Computed values

RbSbAsF7 (P1) | r²SCAN+D3 | E_form -2.6 eV/atom
Ce2Os3Pt (P6_3/mmc), no spin | PBE | E_form -0.4 eV/atom